- TiO2(112) (I4_1/amd) with a cubic ThTe(100) overlayer: r2SCAN+rVV10 (remark: this method failed a lab check: work of separation) work of separation 3.25 J/m²
- cubic ZnTe(110) with a cubic ZrRu(100) overlayer: r2SCAN+rVV10 d_min (film–substrate) 2.56 Å, interface dipole potential -0.83 eV
- interface of LaScO3 with LaInxLu1−xO3 (x = 0.5) grown on LaIn0.5Lu0.5O3(001): a dielectric-dependent hybrid+SOC hole barrier from LaScO3 into LaIn0.5Lu0.5O3 -0.210 eV, calculated E_g(LaScO3) 5.986 eV, calculated E_g(LaIn0.5Lu0.5O3) 5.838 eV
- cubic Au(110) with a tetragonal HfO2(100) (distorted by relaxation) overlayer: r2SCAN+rVV10 (remark: an idealized interface; this method failed its lab check) frozen-ion inverse interfacial capacitance 2.5 m²/F, interface contribution to EOT (frozen ions) 0.9 Å
- AlP0.8125Sb0.1875/GaAs on GaAs(110): HSE06+SOC electron barrier from AlP0.8125Sb0.1875 into GaAs 0.149 eV, hole barrier from AlP0.8125Sb0.1875 into GaAs -0.439 eV, calculated E_g(AlP0.8125Sb0.1875) 1.595 eV, calculated E_g(GaAs) 1.304 eV
- tetragonal VNi3(001) deposited on cubic SiC2N4(100): r2SCAN+rVV10 with HSE06 band edges (remark: this method failed a lab check: a barrier's change between two metals on one substrate) n-type SBH 2.64 eV, p-type SBH 2.93 eV
- tetragonal BaO2(110) with an orthorhombic SrCaSi(100) overlayer: r2SCAN+rVV10 work of separation 1.14 J/m², d_min (film–substrate) 2.15 Å, interface dipole potential 0.65 eV
- Ti5Si3(10-11)/Si(001) contact with Te dopant atoms on interfacial Si sites, 1.69×10¹⁴ per cm²: DFT (r2SCAN) (remark: a lone dopant may differ; an idealized interface; this method failed its lab check) electron SBH 0.17 eV, Φ_Bp 0.61 eV
- Fm-3m BaF2(111) on Fm-3m Al(111): r2SCAN+rVV10 (remark: an idealized interface; this method failed its lab check) inverse interfacial capacitance density including ionic relaxation -0.1 m²/F, extra SiO₂-equivalent thickness with electronic and lattice screening 0.0 Å
- Sc in place of Ni at the interface of NiGe(010) on Ge(001), 1.55×10¹⁴ per cm²: DFT (r2SCAN) (remark: another sort of site lies lower; the Fermi level reaches a band edge; a lone dopant may differ; an idealized interface; this method failed its lab check) electron SBH 0.21 eV, Φ_Bp 0.15 eV
- Si(110) contacted by TaAl3: DFT (r2SCAN) γ_int 1.24 J/m²
- P63mc CuI(11-20) on I41/a NbO2(101): r2SCAN+rVV10 work of separation 0.49 J/m², d_min (film–substrate) 1.95 Å, interface dipole potential -0.06 eV
- tetragonal IrO2(100) with a rhombohedral LaAlO3(10-14) (distorted by relaxation) overlayer: r2SCAN+rVV10 (remark: this method missed its lab check) total (electronic + ionic) dielectric constant of the film's bulk phase along the interface normal 26.4, optical dielectric constant of the film's bulk crystal along the film normal 4.42
- interface of GaSb with InAs1−xSbx (x = 0.5) grown on GaSb(001): HSE06+SOC electron barrier from GaSb into InAs0.5Sb0.5 -0.601 eV, hole barrier from GaSb into InAs0.5Sb0.5 0.086 eV, calculated E_g(GaSb) 0.589 eV, calculated E_g(InAs0.5Sb0.5) 0.074 eV
- tetragonal PaAs2(001) deposited on cubic SnF3(100): r2SCAN+rVV10 with HSE06 band edges (remark: this method failed a lab check: a barrier's change between two metals on one substrate) n-type SBH 0.89 eV, p-type SBH 3.08 eV
- crystalline Ta3Hf/HfO2 interface, interfacial oxygen 4.5 nm⁻²: DFT (r2SCAN) (remark: a learned potential made the glass; this method failed its lab check) effective work function (EWF) 3.677 eV
- tetragonal InGaSb2(100) [zincblende (110)] with a cubic Rh2P(110) overlayer: r2SCAN+rVV10 (remark: this method failed a lab check: work of separation) work of separation 1.85 J/m²
- tetragonal CuAlS2(110) with a cubic ThN(110) overlayer: r2SCAN+rVV10 d_min (film–substrate) 1.82 Å, interface dipole potential -0.92 eV
- GaN with a Ca0.7Ti0.3O1.3 overlayer: DFT (r2SCAN) (remark: a learned potential made the glass) gate insulator density ρ_ins 2.916 g/cm³, relative permittivity of the insulating film at optical frequencies 3.285
- hexagonal NbSi2(0001) deposited on cubic ZnTe(110): r2SCAN+rVV10 with HSE06 band edges (remark: this method failed a lab check: a barrier's change between two metals on one substrate) n-type SBH 1.15 eV, p-type SBH 0.88 eV
- InAlP2(001) contacted by TaB2: DFT (r2SCAN) γ_int 0.98 J/m²
- Ag(111) on CaMoO4(112) (scheelite structure): r2SCAN+rVV10 with HSE06 band edges n-type SBH 0.78 eV
- amorphous SiO2/largely crystalline HfO2 stack with an Mg–Po oxide layer (50% Mg, 50% Po) at a total cation areal density of 10.9×10¹⁴ cm⁻²: r2SCAN with HSE06's opening (remark: a learned potential made the glass; this method failed its lab check) calculated slab bandgap 3.761 eV
- I-42d MgSiAs2(110) on I-42d MgGeAs2(110): r2SCAN+rVV10 work of separation 1.64 J/m², closest approach of atoms across the junction 2.36 Å, interface dipole energy -0.01 eV
- interface of InP1−xSbx (x = 0.5) with AlSb grown on InP0.5Sb0.5(001): HSE06+SOC calculated E_g(AlSb) 1.470 eV
- orthorhombic SiB3(010) with a hexagonal Sr(10-11) overlayer: r2SCAN+rVV10 d_min (film–substrate) 2.70 Å, interface dipole potential -2.73 eV
- Nb3Au on diamond(110): DFT (r2SCAN) γ_int 3.19 J/m²
- I41/amd Sn(110) on C2/c Li3TaO4(010): r2SCAN+rVV10 d_min (film–substrate) 2.33 Å, interface dipole potential 0.99 eV
- trigonal Mg4Ta2O9(0001) with a tetragonal FeNi(101) overlayer: r2SCAN+rVV10 d_min (film–substrate) 2.39 Å, interface dipole potential 2.30 eV
- Si(111) contacted by PtSi, with interfacial Sc: r2SCAN with HSE06 band edges (remark: this method failed its lab check) n-type SBH 0.53 eV, p-type SBH 0.59 eV
- tetragonal Ta4N5(100) deposited on orthorhombic CaB2O4(101): r2SCAN+rVV10 with HSE06 band edges (remark: this method failed a lab check: a barrier's change between two metals on one substrate) n-type SBH 2.82 eV, p-type SBH 4.40 eV
- W(111)–1L WS2 interface: r2SCAN+rVV10 with HSE06 band edges (remark: the sheet didn't stay whole; this method failed a lab check: a barrier's change between two contacts, against spectra) n-type SBH 0.737 eV, p-type SBH 1.33 eV